SrFe2(SeO3)4 (space group P2/m) was studied in r2SCAN+U, where its elastic constant C44 equals 24.4 GPa, its elastic constant C55 equals 39.0 GPa, its elastic constant C66 equals 23.0 GPa, its elastic constant C15 equals -13.9 GPa, its elastic constant C25 equals 0.1 GPa and its elastic constant C35 equals 9.3 GPa. Within DFT-r2SCAN, Sc4Ir5In (space group P4/mmm, No. 123) is found to have an elastic constant C11 of 263 GPa, an elastic constant C12 of 161 GPa, an elastic constant C13 of 130 GPa, an elastic constant C33 of 294 GPa, an elastic constant C44 of 94.3 GPa and an elastic constant C66 of 100 GPa.